A pair made of S at the O position and Ta at the Hf position in monoclinic HfO2 (P2_1/c) (charge 0, spin 1/2, on the O site with 3 Hf at a mean 2.08 Å, about C1 symmetry, nucleus: Hf with 7 O at 2.04 to 2.23 Å, 3.49 Å from the atom with the most spin) was studied in PBEsol on HSE06 geometries, where its spin density integrated over the atom's Voronoi cell equals 0.010 electrons.

Within r2SCAN, TaAl3 (I4/mmm) (D022 structure, in tension along [111], other stresses relaxed) is found to have a length of the most stretched Ta–Al bond at 12.5% tensile strain of 3.147 Å.

Within r²SCAN with half a core hole, an O atom (neighbours Zn at 1.96 Å (which has 3 O), Ga at 2.03 Å (3 O), In at 2.13 Å (5 O), Zn at 2.19 Å (4 O); 2.96 Å from the defect) at an O vacancy (charge 0; the missing O was bonded to 2 In, 1 Ga and 1 Zn; nearest metals Ga at 1.6 Å, In at 1.9 Å, Zn at 2.3 Å, In at 2.7 Å and Ga at 3.0 Å) in amorphous indium gallium zinc oxide with an atomic ratio of In:Ga:Zn = 1:1:2 (remark: such values missed their lab check; a learned potential made the glass; includes a lasting rearrangement of the glass) is found to have an O K-edge absorption onset shift relative to the same atom without the defect of -0.49 eV and an O K-edge XAS centroid shift vs. the same atom in the defect-free structure of -0.48 eV.

The etch step (*O)2(*S)SiF + H(g) → (*O)2SiHF + *S• (H• breaking the Si-S back bond, from the Si side; S in place of one of the site's O neighbours) on hydroxylated α-cristobalite SiO2(101) (4.9 OH/nm², single silanols) (1.63 nm² cell) was studied in transition-state theory on RPBE//r²SCAN+rVV10 (remark: r2SCAN+rVV10 missed its lab check on barriers; a lower path may exist; semilocal DFT tends to lower or remove radicals' barriers), where its log10 reaction rate (s⁻¹ per free site, from gas, 1 Torr, 25 °C) equals -5.5, its log10 reaction rate (s⁻¹ per free site, from gas, 1 Torr, 250 °C) equals -1.1 and its log10 reaction rate (s⁻¹ per free site, from gas, 1 Torr, 600 °C) equals 1.1.

The band of the Mo-C stretch of CH bonded to two C and Mo (mixed with the symmetric Mo-C stretch of CH bonded to two C and two Mo; one mode per cell) at the reacting site after the step C5H5* → C5H4* + H* (earlier: Cp is adsorbed alone) on clean Mo(110) (1.1 nm² cell) was studied in rev-vdW-DF2 (remark: the product may have lower forms), where its d_avg of the bonds involved in the stretching mode equals 2.339 Å.

the reaction Al(CH3)2Cl* → Al(CH3)2* + Cl* on Al-terminated D023-ZrAl3(110) was studied in optB88-vdW//rev-vdW-DF2 (remark: this method puts whole depositions too far uphill), where its reaction energy for separately adsorbed reactants and products equals 0.05 eV.

Within HISS, Pt on Si's site next to S on Si's site in diamond cubic Si (Fd-3m) (net spin 1 μB at charge -1 and 0 μB at charge -2, in a metastable form at charge -1) (remark: it has rearranged away from the named sites; one charge is never the lowest (negative U); this method missed its lab check) is found to have a (1-/2-) charge transition level above the VBM of 0.53 eV and a (1-/2-) charge transition level below the CBM of 0.89 eV.

Within HSE06, N at the O position in alpha-quartz GeO2 (net spin 1 μB at charge +2 and 2 μB at charge +1, in a metastable form at charge +1) (remark: it has rearranged away from the named sites; the same atoms are lower as another defect; a lower electronic state was found; the carrier changes its orbital on the way; such barriers missed their lab check, and real ones can be far lower) is found to have a Marcus-theory energy barrier to electron capture, initial charge +2 of 0.14 eV, a classical hole capture barrier at charge +1 from the configuration coordinate diagram of 0.21 eV and a nonradiative hole capture barrier in the Marcus approximation, charge state +1 before capture of 0.09 eV.